[r2SCAN] MgNbRuNi (F-43m): N(E) within ~0.4 eV of EF = 0.714 states/eV per atom